First-principles data

bare NiSi(010), in the setting Pnma, whose b is the shortest axis, surface Ni atom (bonded to 5 Si, and to Cl and Nb of the adsorbate; 0.3 Å above the adsorbate-free surface's top heavy atom) beside reacted NbCl5 (split into Cl3Nb (on Ni and Si), Cl (on Si) and Cl (on Ni and Si)), coverage 0.89 per nm² / r2SCAN ΔSCF on r2SCAN+rVV10 geometries (remark: its lab check passed, but had no case like this; the thin slab distorts; the surface is metastable, as it has a lower form; its calibration, in a metal, may not carry over; other products may be lower) / core-level Ni 2p3/2 binding energy (from the Fermi level, calibrated to one measured line): 852.80 eV
low-density amorphous structure of InGaZnO4 at 5.53 grams per cubic centimetre, O atom (bonded to 3 In; to 4 In without the defect; 2.52 Å from the defect) at an O vacancy holding two H (charge 0; as two H on metals; the missing O was bonded to 3 In and 1 Ga; nearest metals Ga at 1.9 Å, In at 2.3 Å, In at 2.4 Å, In at 2.8 Å and Zn at 3.3 Å) / r2SCAN meta-GGA (remark: not checked against measurements; a learned potential made the glass; includes a lasting rearrangement of the glass; with the core hole its sign may differ) / initial-state O 1s binding-energy shift (relative to its element's mean in the defect-free film): 0.03 eV / initial-state O 1s binding-energy shift (relative to the same atom without the defect): 0.19 eV
amorphous mixed oxide of indium, gallium and zinc in the atomic proportions 5:1:3, O atom (bonded to 3 In and 1 Zn; 3.85 Å from the defect) at interstitial H (charge +1; as a hydroxyl; nearest metals Zn at 2.4 Å, Zn at 2.5 Å, Zn at 2.5 Å, In at 2.6 Å and In at 2.7 Å) / r2SCAN meta-GGA (remark: such values missed their lab check; a learned potential made the glass; the structure isn't a minimum in HSE06; includes a lasting rearrangement of the glass) / quadrupole coupling C_Q of ¹⁷O: -2.76 MHz / field-gradient asymmetry η: 0.48
Pca2₁ ZrO2 with 6.25% Sr on cation sites, compensated by vacancies on 3.12% of O sites, clamped to the polar phase's (001) plane at +2% biaxial strain, in its own lowest orientation, one quasi-random Zr30Sr2O62 cell / DFT-LDA (remark: not checked against measurements) / energy relative to the polar Pca21 film: -17.3 meV per formula unit
cubic diamond (C), Au substitutional, charge -2, spin 1/2, about Cs symmetry / HSE06 hybrid DFT / net spin on all the Au atoms: 0.26 electrons / net spin on all the C atoms: 0.74 electrons
single Zr atom adsorbed at the B step edge (triangular microfacet) of Hf(0001) / transition-state theory on RPBE with PBEsol's prefactor (remark: the same calculation in r2SCAN+rVV10 missed its lab check on barriers; only a scale, as the barrier is under 3 kT) / rate per path of hopping on the terrace (25 °C): 2.3e+11 s⁻¹ / rate per path of hopping on the terrace (100 °C): 3.3e+11 s⁻¹ / rate per path of hopping on the terrace (250 °C): 5.1e+11 s⁻¹ / rate per path of hopping on the terrace (400 °C): 6.4e+11 s⁻¹
gaseous Ga(OH)(Me-amd)2, name: bis(N,N'-dimethylacetamidinato)(hydroxo)gallium / binary-encounter-Bethe (BEB) theory on Hartree-Fock orbitals with an ωB97M-V threshold (remark: not checked against measurements) / electron energy at the peak of the ionization cross section: 80 eV
TaP (space group I41md), freestanding [110]-oriented nanowire, 1.57 nm in diameter,, 58 atoms per repeat, as Ta29P29 / PBEsol on rescaled r2SCAN geometries (remark: not checked against measurements; partly reconstructed from the ideal cut) / excess energy over the bulk crystal (0 K): 0.664 eV/atom / excess energy per nominal surface area (0 K): 2.69 J/m²
alpha-quartz SiO2, pair made of the Cu interstitial and a Ga substitutional on Si, charge +1, spin 1/2, about C1 symmetry, nucleus: Cu with 4 O at 1.85 to 2.37 Å, part of the defect and with the most spin / PBEsol on HSE06 geometries (remark: transition-metal guests' couplings missed their lab check; the orbital term is left out, and may be large) / axial ⁶³Cu hyperfine coupling b (A∥ = a + 2b): -213 MHz
wurtzite GaN (space group P63mc), pair made of the F interstitial and a Ca substitutional on Ga, charge -2, atom: F with 5 Ga at 1.99 to 2.59 Å, 1 Ca at 2.08 Å and 6 N at 2.33 to 2.56 Å, part of the defect / r2SCAN ΔSCF (remark: such values missed their lab check, which had only other elements) / core-level F 1s binding-energy shift (relative to F on N's site at charge +2): -4.16 eV / initial-state part of the F 1s shift (relative to F on N's site at charge +2): -4.82 eV / final-state (screening) part of the F 1s shift (relative to F on N's site at charge +2): 0.66 eV
wurtzite AlN (space group P63mc), Li on Al's site next to Mg on Al's site, charge 0, spin 3/2, about Cs symmetry, nucleus: N with 3 Al at 1.86 to 1.87 Å and 1 Li at 2.03 Å, 3.08 Å from the atom with the most spin / HSE06 hybrid DFT / principal ¹⁴N hyperfine value (smallest in size): 3.05 MHz / principal ¹⁴N hyperfine value (middle in size): 3.43 MHz / principal ¹⁴N hyperfine value (largest in size): 10.7 MHz / core-polarization part of the isotropic ¹⁴N hyperfine coupling: -3.30 MHz
clean Au(111) surface, band of the skeletal bend at N bonded to two Au and two C (mixed with the antisymmetric Au-N stretch of N bonded to two Au and two C; the lower in wavenumber of 2 such; one mode per cell) at the reacting site after the step SiMe3(NMe2) → SiMe3* + NMe2*, 1.2 nm² cell / DFT (PBEsol) (remark: not checked against measurements; the real surface's full reconstruction is left out; the product may have lower forms) / infrared intensity (per cell, field normal to the surface): 0.1 km/mol
gas-phase silylation Mo(CH2CHCH2)Cp(CO)2 + SiH2Cl2 → Mo(SiHCl2)Cp(CO)2 + CH3CHCH2 / transition-state theory with Eckart tunneling on PBE0-D3(BJ)//ωB97X-D3(BJ) (remark: not checked against measurements; part of the path wasn't followed, so the barrier may be higher) / log10 of the rate constant in cm³ molecule⁻¹ s⁻¹ (100 °C, high-pressure limit): -26.4 / log10 of the rate constant in cm³ molecule⁻¹ s⁻¹ (200 °C, high-pressure limit): -23.9 / log10 of the rate constant in cm³ molecule⁻¹ s⁻¹ (300 °C, high-pressure limit): -22.3 / log10 of the rate constant in cm³ molecule⁻¹ s⁻¹ (400 °C, high-pressure limit): -21.1
amorphous In-Ga oxide (In:Ga = 3:1), In atom (bonded to 5 O; to 6 O without the defect; 2.68 Å from the defect) at an O vacancy (charge 0; the missing O was bonded to 3 In and 1 Ga; nearest metals Ga at 1.6 Å, In at 2.0 Å, In at 2.3 Å, In at 2.7 Å and Ga at 3.4 Å) / HSE06 on r2SCAN geometries (remark: such values missed their lab check, which had only other elements; a learned potential made the glass; it may ionize in a larger cell) / quadrupole coupling C_Q of ¹¹⁵In: -205 MHz
monoclinic ZrO2 (space group P21/c), La on Zr's site next to interstitial F, charge -2, atom: F with 3 Zr at 2.25 to 2.81 Å, 8 O at 2.38 to 2.87 Å and 1 La at 2.48 Å, part of the defect / r2SCAN meta-GGA / Bader charge of F (ground state): -0.81 e
hydroxylated hexagonal La2O3(0001), with 10.0 OH per nm², reaction O-La(iPrCp)2* + H2O → O-La(iPrCp)(OH)* + iPrCpH (co-reactant's ligand exchange; following O-H* + La(iPrCp)3 → O-La(iPrCp)2* + iPrCpH; the grafted La is bonded to one O and two OH of the surface), 1.20 nm² cell / transition-state theory on HSE06-D3(BJ)//r2SCAN+rVV10 (remark: r2SCAN+rVV10 missed its lab check on barriers; the barrier may be largely the molecule's release from another site; the products lie above the transition state) / log10 of the rate constant of crossing the barrier in s⁻¹ (from the adsorbed state, 300 °C): 6.3 / log10 of the rate constant of crossing the barrier in s⁻¹ (from the adsorbed state, 400 °C): 7.3
ordered Ga0.875Al0.125As (space group F-43m), Ru substitutional on Ga, an ordered alloy, on the 4a site with 4 As neighbours at a mean 2.46 Å / r2SCAN with HSE06 band edges / highest stable charge: 1 e / lowest stable charge: -1 e
AlSb (space group F-43m) doped with 2.7×10²⁰ cm⁻³ Si occupying 1.56% of the Sb sublattice, periodic array of neutral dopants, at the undoped r2SCAN+rVV10 lattice, no spin-orbit coupling / TASK on r2SCAN geometries (remark: not checked against measurements) / Fermi level below the valence band edge (undoped host with as many holes in rigid bands): 0.115 eV / density of states at the Fermi level (undoped host with as many holes in rigid bands): 3.5e+21 per eV per cm³
NiSi2 (space group Fm-3m), freestanding (111) thin film (t = 1.24 nm), 12 atomic layers, both faces Si-terminated and cut 0.78 Å above the next Ni layer, with 8 N atoms/nm² adsorbed in an ordered layer on the top face, 300 K, current along [10-1], by projection on atomic spheres / r2SCAN meta-GGA (remark: the adsorbed layer is unstable against desorbing as molecules) / share of the ballistic conductance (layer 6 from the top, Si): 3.3 % / share of the ballistic conductance (layer 7 from the top, Si): 2.9 % / share of the ballistic conductance (layer 8 from the top, Ni): 10.3 % / share of the ballistic conductance (layer 9 from the top, Si): 3.2 % / share of the ballistic conductance (layer 10 from the top, Si): 2.8 % / share of the ballistic conductance (layer 11 from the top, Ni): 19.1 %
monoclinic Ga2O3, pair made of the H interstitial and a vacancy on the Ga sublattice, on the Ga site with 4 O neighbours at a mean 1.84 Å, net spin 2 μB at charge +2 and 1 μB at charge +1 / HSE06 hybrid DFT (remark: the same atoms are lower as another defect; the carrier changes its orbital on the way; one vibration describes it poorly; the host also self-traps holes; from an extrapolated curve; such barriers missed their lab check, and real ones can be far lower) / classical capture barrier from the configuration-coordinate curves (hole capture at charge +1): 0.08 eV
aqueous cleavage of the Si-Sb bond of SiH2(OH)-SbH2 (a cluster model of antimony-doped silicon) by HF with H3O⁺, 3 further explicit waters, etchant at 1 mol/L, its parts already together, associative path / PBE0-D3(BJ)/SMD//B3LYP-D4 (remark: this method missed its lab check) / Gibbs energy of the reactant complex relative to the separated reactants (25 °C): 14.0 kJ/mol / Gibbs energy of the first transition state relative to the separated reactants (Si-F forms and H transfer, 25 °C): 71.0 kJ/mol / Gibbs energy of the intermediate relative to the separated reactants (adduct, 25 °C): 65.9 kJ/mol / Gibbs energy of the second transition state relative to the separated reactants (Si-Sb breaks and H transfer, 25 °C): 79.4 kJ/mol / Gibbs energy of the product complex relative to the separated reactants (25 °C): -56.6 kJ/mol
amorphous mixed oxide of indium, gallium and zinc in the atomic proportions 10:1:1, O atom (neighbours In at 2.16 Å (which has 4 O), In at 2.31 Å (6 O), In at 2.33 Å (5 O), In at 2.59 Å (5 O), In at 2.62 Å (5 O); 2.99 Å from the defect) at an O vacancy (charge +1; the missing O was bonded to 3 In; nearest metals In at 2.2 Å, In at 2.3 Å, In at 2.8 Å, Zn at 3.6 Å and In at 3.7 Å) / LAK on r2SCAN geometries (remark: not checked against measurements; a learned potential made the glass; it may ionize in a larger cell; this form is never the stable one in HSE06) / isotropic ¹⁷O hyperfine coupling: -82.0 MHz / principal ¹⁷O hyperfine value (smallest in size): -67.0 MHz / principal ¹⁷O hyperfine value (middle in size): -67.0 MHz / principal ¹⁷O hyperfine value (largest in size): -111 MHz
amorphous mixed oxide of indium, gallium and zinc in the atomic proportions 1:4:1, Zn atom (bonded to 4 O at 1.88 to 2.10 Å), defect-free, quenched sample 3 / HSE06 on r2SCAN geometries (remark: such values missed their lab check; a learned potential made the glass) / quadrupole coupling C_Q of ⁶⁷Zn: 23.9 MHz
alpha-Al2O3, pair made of a native O interstitial and an Y substitutional on Al, charge -1, spin 1/2, about C1 symmetry, nucleus: O with 3 Al at 1.84 to 2.00 Å and 1 O at 1.86 Å, with the most spin / PBEsol on HSE06 geometries (remark: this charge is never the stable one) / isotropic ¹⁷O hyperfine coupling a: -45.7 MHz / axial ¹⁷O hyperfine coupling b (A∥ = a + 2b): -81.9 MHz / quadrupole coupling eQVzz/h of ¹⁷O: -5.28 MHz / net spin on the atom (in its Voronoi cell): 0.476 electrons
NbSi2 (space group P6222), Pd impurity, rich limits set by the pure elements or spontaneous vacancies, ignoring other compounds / r2SCAN meta-GGA (remark: not checked against measurements) / equilibrium activation energy of diffusion as an interstitial, from its most stable site (Nb-rich): 3.63 eV / equilibrium activation energy of diffusion as an interstitial, from its most stable site (Si-rich): 3.44 eV
one Ne atom on free-standing monolayer 1H-MoSe2 with one Se vacancy in the upper face / transition-state theory on RPBE-D3(0) on r2SCAN+rVV10 geometries (remark: not checked against measurements; bonds of the sheet break open; new bonds form within the sheet; rough, by a factor of ten or more; no tunnelling) / log10 of the rate of crossing the barrier through the sheet in s⁻¹ (per opening, from the gas at 1 bar, 25 °C): -109.0 / log10 of the rate of crossing the barrier through the sheet in s⁻¹ (per opening, from the gas at 1 bar, 400 °C): -44.8
aqueous species Ag(C3H3N2)2⁻, linear, singlet, ligand bound by 2 ring N; ligand, in any protonation state: pyrazole / B3LYP-D4/C-PCM with no outer waters / highest harmonic wavenumber: 3250 cm-1
bare TiN(100), C atom (in C9H17N2Zr; bonded to 3 H and N; one of 4 alike) of the adsorbed product of the step ZrCp(NMe2)3 → Zr(C5H5)(NMe2)2* + NMe2*, coverage 0.86 per nm² / PBEsol ΔSCF on r2SCAN+rVV10 geometries (remark: not checked against measurements; the program warned about the relaxation's electronic state; the product may have lower forms; the hole is probably overscreened in this small cell) / core-level C 1s binding-energy shift (relative to C bonded to 3 H and N in gaseous ZrCp(NMe2)3, after adding the adsorbate-free surface's work function): -1.62 eV
rutile TiO2 (space group P42/mnm), Os on Ti's site, charge +2, spin 1, about C2h symmetry, nucleus: Ti with 6 O at 1.92 to 2.01 Å, 3.6 Å from the atom with the most spin, mean of 2 alike / HSE06 hybrid DFT (remark: hardly checked against measurements for such a metal) / principal ⁴⁷Ti hyperfine value (smallest in size): -0.85 MHz / principal ⁴⁷Ti hyperfine value (middle in size): -0.93 MHz / principal ⁴⁷Ti hyperfine value (largest in size): -1.51 MHz / core-polarization part of the isotropic ⁴⁷Ti hyperfine coupling: 0.20 MHz
CdI2-type HfS2, Be substitutional on Hf / HSE06 hybrid DFT / transition level above valence band (0/-2): 0.85 eV / transition level below conduction band (0/-2): 1.01 eV
a-Ga-Zn-O (cation ratio Ga:Zn = 1:5), O atom (bonded to 1 Ga and 2 Zn; 2.82 Å from the defect) at an O vacancy holding two H (charge 0; as two H on metals; the missing O was bonded to 1 Ga and 3 Zn; nearest metals Zn at 1.6 Å, Ga at 2.0 Å, Zn at 2.2 Å, Zn at 2.3 Å and Ga at 3.3 Å) / HSE06 on r2SCAN geometries (remark: such values missed their lab check; a learned potential made the glass) / quadrupole coupling C_Q of ¹⁷O: 4.98 MHz
aqueous conversion of [Zr(P2O7)(H2O)6] (square antiprismatic, singlet, ligand bound by 2 phosphoryl O) to [Zr(HP2O7)(OH)(H2O)3] (pentagonal bipyramidal, singlet, ligand bound by 3 phosphoryl O, protonated at phosphoryl O), balanced by liquid water; ligand, in any protonation state: pyrophosphate / PBE0-D3(BJ)/SMD//B3LYP-D4 with no outer waters (remark: not checked against measurements) / standard Gibbs energy change at 25 °C: -20.8 kJ/mol